Computed values

isolated system of one neutral tungsten atom and one neutral platinum atom, zero of energy at infinitely separated atoms, lowest electronic state obtained
functional: scalar-relativistic PBE0
remark: not checked against measurements; lacks spin-orbit coupling, which matters here
interaction energy at a separation of 1.1 Å: 180.3 eV
interaction energy at a separation of 1.2 Å: 109.8 eV
interaction energy at a separation of 1.3 Å: 66.55 eV
interaction energy at a separation of 1.4 Å: 39.76 eV
interaction energy at a separation of 1.5 Å: 22.77 eV
interaction energy at a separation of 1.6 Å: 12.17 eV

an isolated pair of neutral Sr and Os atoms, lowest electronic state found, relative to the separate atoms
functional: scalar-relativistic LDA
remark: not checked against measurements
interaction energy at a separation of 0.35 Å: 9753.1 eV
interaction energy at a separation of 0.4 Å: 6703.8 eV
interaction energy at a separation of 0.45 Å: 4713.7 eV
interaction energy at a separation of 0.5 Å: 3338.4 eV
interaction energy at a separation of 0.6 Å: 1760.9 eV
interaction energy at a separation of 0.7 Å: 1006.4 eV

isolated system of one neutral vanadium atom and one neutral thallium atom, zero of energy at infinitely separated atoms, lowest electronic state obtained
functional: scalar-relativistic Hartree-Fock
remark: not checked against measurements
interaction energy at a separation of 0.7 Å: 768.8 eV
interaction energy at a separation of 0.8 Å: 458.6 eV
interaction energy at a separation of 0.9 Å: 286.7 eV

isolated system of one neutral iodine atom and one neutral tungsten atom, zero of energy at infinitely separated atoms, lowest electronic state obtained
functional: scalar-relativistic MP2
remark: not checked against measurements; lacks spin-orbit coupling, which matters here
interaction energy at a separation of 1.2 Å: 132.1 eV
interaction energy at a separation of 1.3 Å: 87.80 eV
interaction energy at a separation of 1.4 Å: 58.71 eV
interaction energy at a separation of 1.5 Å: 38.12 eV
interaction energy at a separation of 1.6 Å: 24.39 eV
interaction energy at a separation of 1.8 Å: 8.548 eV

isolated system of one neutral tin atom and one neutral platinum atom, zero of energy at infinitely separated atoms, lowest electronic state obtained
functional: scalar-relativistic ωB97M-V
remark: not checked against measurements; lacks spin-orbit coupling, which matters here
interaction energy at a separation of 1.8 Å: 4.474 eV
interaction energy at a separation of 2 Å: -1.415 eV
interaction energy at a separation of 2.2 Å: -3.400 eV

isolated system of one neutral barium atom and one neutral mercury atom, zero of energy at infinitely separated atoms, lowest electronic state obtained
functional: scalar-relativistic ωB97M-V
remark: not checked against measurements
interaction energy at a separation of 0.9 Å: 584.6 eV
interaction energy at a separation of 1 Å: 369.1 eV
interaction energy at a separation of 1.1 Å: 236.2 eV
interaction energy at a separation of 1.2 Å: 154.0 eV
interaction energy at a separation of 1.3 Å: 102.5 eV
interaction energy at a separation of 1.4 Å: 69.32 eV

isolated system of one neutral lutetium atom and one neutral osmium atom, zero of energy at infinitely separated atoms, lowest electronic state obtained
functional: scalar-relativistic MP2
remark: not checked against measurements; lacks spin-orbit coupling, which matters here; less sure, as one determinant describes the pair poorly; far from CCSD(T), as second order isn't enough
interaction energy at a separation of 1.8 Å: -1.206 eV

an isolated pair of neutral O and Cd atoms, lowest electronic state found, relative to the separate atoms
functional: scalar-relativistic r2SCAN
remark: not checked against measurements
interaction energy at a separation of 1.1 Å: 33.20 eV
interaction energy at a separation of 1.2 Å: 19.59 eV
interaction energy at a separation of 1.3 Å: 10.99 eV
interaction energy at a separation of 1.4 Å: 5.635 eV
interaction energy at a separation of 1.5 Å: 2.383 eV
interaction energy at a separation of 1.6 Å: 0.502 eV

isolated system of one neutral gold atom and one neutral mercury atom, zero of energy at infinitely separated atoms, lowest electronic state obtained
functional: scalar-relativistic MP2
remark: not checked against measurements
interaction energy at a separation of 1.5 Å: 44.96 eV
interaction energy at a separation of 1.6 Å: 28.74 eV
interaction energy at a separation of 1.8 Å: 11.04 eV
interaction energy at a separation of 2 Å: 3.552 eV
interaction energy at a separation of 2.2 Å: 0.596 eV
interaction energy at a separation of 2.4 Å: -0.402 eV

isolated system of one neutral xenon atom and one neutral hafnium atom, zero of energy at infinitely separated atoms, lowest electronic state obtained
functional: scalar-relativistic r2SCAN
remark: not checked against measurements; lacks spin-orbit coupling, which matters here
interaction energy at a separation of 1.2 Å: 138.0 eV
interaction energy at a separation of 1.3 Å: 95.46 eV
interaction energy at a separation of 1.4 Å: 66.41 eV
interaction energy at a separation of 1.5 Å: 46.04 eV
interaction energy at a separation of 1.6 Å: 32.18 eV
interaction energy at a separation of 1.8 Å: 15.94 eV

isolated system of one neutral phosphorus atom and one neutral ruthenium atom, zero of energy at infinitely separated atoms, lowest electronic state obtained
functional: scalar-relativistic CCSD(T)
remark: not checked against measurements
interaction energy at a separation of 1.8 Å: -2.420 eV
interaction energy at a separation of 2 Å: -3.008 eV

isolated system of one neutral neon atom and one neutral palladium atom, zero of energy at infinitely separated atoms, lowest electronic state obtained
functional: scalar-relativistic CCSD(T)
remark: not checked against measurements
interaction energy at a separation of 1.2 Å: 28.81 eV
interaction energy at a separation of 1.3 Å: 18.00 eV
interaction energy at a separation of 1.4 Å: 11.22 eV
interaction energy at a separation of 1.5 Å: 6.972 eV
interaction energy at a separation of 1.6 Å: 4.336 eV
interaction energy at a separation of 1.8 Å: 1.715 eV

an isolated pair of neutral As and Au atoms, lowest electronic state found, relative to the separate atoms
functional: scalar-relativistic LDA
remark: not checked against measurements
interaction energy at a separation of 0.35 Å: 8937.9 eV
interaction energy at a separation of 0.4 Å: 6138.7 eV
interaction energy at a separation of 0.45 Å: 4333.2 eV
interaction energy at a separation of 0.5 Å: 3093.0 eV
interaction energy at a separation of 0.6 Å: 1621.4 eV
interaction energy at a separation of 0.7 Å: 912.7 eV

isolated system of one neutral neon atom and one neutral tantalum atom, zero of energy at infinitely separated atoms, lowest electronic state obtained
functional: scalar-relativistic MP2
remark: not checked against measurements; lacks spin-orbit coupling, which matters here
interaction energy at a separation of 0.8 Å: 191.3 eV
interaction energy at a separation of 0.9 Å: 118.5 eV
interaction energy at a separation of 1 Å: 75.48 eV
interaction energy at a separation of 1.1 Å: 48.78 eV
interaction energy at a separation of 1.2 Å: 31.70 eV
interaction energy at a separation of 1.3 Å: 20.77 eV

isolated system of one neutral cobalt atom and one neutral bismuth atom, zero of energy at infinitely separated atoms, lowest electronic state obtained
functional: scalar-relativistic r2SCAN
remark: not checked against measurements
interaction energy at a separation of 0.35 Å: 7954.4 eV
interaction energy at a separation of 0.4 Å: 5451.2 eV
interaction energy at a separation of 0.45 Å: 3862.5 eV
interaction energy at a separation of 0.5 Å: 2789.8 eV
interaction energy at a separation of 0.6 Å: 1485.8 eV
interaction energy at a separation of 0.7 Å: 831.5 eV

isolated system of one neutral sodium atom and one neutral hafnium atom, zero of energy at infinitely separated atoms, lowest electronic state obtained
functional: scalar-relativistic LDA
remark: not checked against measurements; lacks spin-orbit coupling, which matters here
interaction energy at a separation of 2.6 Å: -0.410 eV
interaction energy at a separation of 2.8 Å: -0.624 eV

isolated system of one neutral xenon atom and one neutral lanthanum atom, zero of energy at infinitely separated atoms, lowest electronic state obtained
functional: scalar-relativistic ωB97M-V
remark: not checked against measurements
interaction energy at a separation of 1.4 Å: 91.05 eV
interaction energy at a separation of 1.5 Å: 66.76 eV
interaction energy at a separation of 1.6 Å: 48.32 eV
interaction energy at a separation of 1.8 Å: 24.87 eV
interaction energy at a separation of 2 Å: 12.85 eV
interaction energy at a separation of 2.2 Å: 6.643 eV

an isolated pair of neutral Ne atoms, lowest electronic state found, relative to the separate atoms
functional: scalar-relativistic LDA
remark: the same calculation in r2SCAN missed its lab check on noble gases' repulsion below 80 eV
interaction energy at a separation of 0.8 Å: 64.40 eV
interaction energy at a separation of 0.9 Å: 48.49 eV
interaction energy at a separation of 1 Å: 34.39 eV
interaction energy at a separation of 1.1 Å: 22.52 eV
interaction energy at a separation of 1.2 Å: 14.24 eV
interaction energy at a separation of 1.3 Å: 8.877 eV

isolated system of one neutral chlorine atom and one neutral platinum atom, zero of energy at infinitely separated atoms, lowest electronic state obtained
functional: scalar-relativistic r2SCAN
remark: not checked against measurements
interaction energy at a separation of 0.3 Å: 7715.7 eV
interaction energy at a separation of 0.35 Å: 5179.1 eV
interaction energy at a separation of 0.4 Å: 3587.3 eV
interaction energy at a separation of 0.45 Å: 2534.0 eV
interaction energy at a separation of 0.5 Å: 1829.6 eV
interaction energy at a separation of 0.6 Å: 1018.9 eV

an isolated pair of neutral Be and Lu atoms, lowest electronic state found, relative to the separate atoms
functional: scalar-relativistic PBE0
remark: not checked against measurements
interaction energy at a separation of 0.15 Å: 8511.2 eV
interaction energy at a separation of 0.2 Å: 4701.8 eV
interaction energy at a separation of 0.25 Å: 2841.1 eV
interaction energy at a separation of 0.3 Å: 1844.6 eV
interaction energy at a separation of 0.35 Å: 1255.0 eV
interaction energy at a separation of 0.4 Å: 877.4 eV

an isolated pair of neutral Ni and Sn atoms, lowest electronic state found, relative to the separate atoms
functional: scalar-relativistic Hartree-Fock
remark: not checked against measurements
interaction energy at a separation of 0.3 Å: 8740.6 eV
interaction energy at a separation of 0.35 Å: 5883.8 eV
interaction energy at a separation of 0.4 Å: 4104.9 eV
interaction energy at a separation of 0.45 Å: 2963.0 eV
interaction energy at a separation of 0.5 Å: 2123.2 eV
interaction energy at a separation of 0.6 Å: 1125.7 eV

isolated system of one neutral helium atom and one neutral lanthanum atom, zero of energy at infinitely separated atoms, lowest electronic state obtained
functional: scalar-relativistic PBE0
remark: not checked against measurements
interaction energy at a separation of 0.8 Å: 65.36 eV
interaction energy at a separation of 0.9 Å: 42.83 eV
interaction energy at a separation of 1 Å: 28.93 eV
interaction energy at a separation of 1.1 Å: 19.98 eV
interaction energy at a separation of 1.2 Å: 13.92 eV
interaction energy at a separation of 1.3 Å: 9.696 eV

isolated system of one neutral silicon atom and one neutral germanium atom, zero of energy at infinitely separated atoms, lowest electronic state obtained
functional: scalar-relativistic Hartree-Fock
remark: not checked against measurements
interaction energy at a separation of 0.2 Å: 8536.3 eV
interaction energy at a separation of 0.25 Å: 5345.7 eV
interaction energy at a separation of 0.3 Å: 3491.1 eV
interaction energy at a separation of 0.35 Å: 2352.8 eV
interaction energy at a separation of 0.4 Å: 1645.8 eV
interaction energy at a separation of 0.45 Å: 1193.9 eV

an isolated pair of neutral Y and Cs atoms, lowest electronic state found, relative to the separate atoms
functional: scalar-relativistic MP2
remark: not checked against measurements
interaction energy at a separation of 1.4 Å: 68.55 eV
interaction energy at a separation of 1.5 Å: 48.54 eV
interaction energy at a separation of 1.6 Å: 34.69 eV
interaction energy at a separation of 1.8 Å: 17.90 eV
interaction energy at a separation of 2 Å: 9.132 eV
interaction energy at a separation of 2.2 Å: 4.633 eV

isolated system of one neutral argon atom and one neutral cesium atom, zero of energy at infinitely separated atoms, lowest electronic state obtained
functional: scalar-relativistic CCSD(T)
remark: not checked against measurements
interaction energy at a separation of 0.4 Å: 3165.6 eV
interaction energy at a separation of 0.45 Å: 2312.4 eV
interaction energy at a separation of 0.5 Å: 1739.9 eV
interaction energy at a separation of 0.6 Å: 1012.5 eV
interaction energy at a separation of 0.7 Å: 617.3 eV
interaction energy at a separation of 0.8 Å: 404.7 eV

isolated system of one neutral oxygen atom and one neutral zinc atom, zero of energy at infinitely separated atoms, lowest electronic state obtained
functional: scalar-relativistic CCSD(T)
remark: not checked against measurements
interaction energy at a separation of 1.5 Å: -0.651 eV
interaction energy at a separation of 1.6 Å: -1.289 eV

an isolated pair of neutral B and As atoms, lowest electronic state found, relative to the separate atoms
functional: scalar-relativistic PBE0
remark: not checked against measurements
interaction energy at a separation of 0.35 Å: 971.7 eV
interaction energy at a separation of 0.4 Å: 699.2 eV
interaction energy at a separation of 0.45 Å: 502.2 eV
interaction energy at a separation of 0.5 Å: 364.4 eV
interaction energy at a separation of 0.6 Å: 201.5 eV
interaction energy at a separation of 0.7 Å: 119.0 eV

isolated system of one neutral zinc atom and one neutral ruthenium atom, zero of energy at infinitely separated atoms, lowest electronic state obtained
functional: scalar-relativistic LDA
remark: not checked against measurements
interaction energy at a separation of 0.3 Å: 8336.3 eV
interaction energy at a separation of 0.35 Å: 5598.8 eV
interaction energy at a separation of 0.4 Å: 3872.4 eV
interaction energy at a separation of 0.45 Å: 2775.3 eV
interaction energy at a separation of 0.5 Å: 2036.5 eV
interaction energy at a separation of 0.6 Å: 1063.2 eV

isolated system of one neutral magnesium atom and one neutral potassium atom, zero of energy at infinitely separated atoms, lowest electronic state obtained
functional: scalar-relativistic Hartree-Fock
remark: not checked against measurements
interaction energy at a separation of 0.125 Å: 11426.9 eV
interaction energy at a separation of 0.15 Å: 8355.7 eV
interaction energy at a separation of 0.2 Å: 4839.1 eV
interaction energy at a separation of 0.25 Å: 3041.6 eV
interaction energy at a separation of 0.3 Å: 2055.1 eV
interaction energy at a separation of 0.35 Å: 1478.0 eV

isolated system of one neutral neon atom and one neutral chromium atom, zero of energy at infinitely separated atoms, lowest electronic state obtained
functional: scalar-relativistic MP2
remark: not checked against measurements
interaction energy at a separation of 2.6 Å: 0.172 eV
interaction energy at a separation of 2.8 Å: 0.104 eV

an isolated pair of neutral Xe and Ba atoms, lowest electronic state found, relative to the separate atoms
functional: scalar-relativistic CCSD(T)
remark: not checked against measurements
interaction energy at a separation of 0.9 Å: 545.1 eV
interaction energy at a separation of 1 Å: 365.9 eV
interaction energy at a separation of 1.1 Å: 254.9 eV
interaction energy at a separation of 1.2 Å: 182.7 eV
interaction energy at a separation of 1.3 Å: 133.5 eV
interaction energy at a separation of 1.4 Å: 98.71 eV

an isolated pair of neutral Ga and Ir atoms, lowest electronic state found, relative to the separate atoms
functional: scalar-relativistic PBE0
remark: not checked against measurements; lacks spin-orbit coupling, which matters here
interaction energy at a separation of 1.6 Å: 8.364 eV
interaction energy at a separation of 1.8 Å: 0.655 eV
interaction energy at a separation of 2 Å: -2.193 eV
interaction energy at a separation of 2.2 Å: -2.986 eV